At the PBEsol level, InAl4AsSb4 (R3m) (+0.75% uniaxial strain along [11-20]) shows a ΔE vs. the undeformed cell of 0.325 meV/atom and a longitudinal stress in uniaxial tension (+) or compression (−) of 0.497 GPa.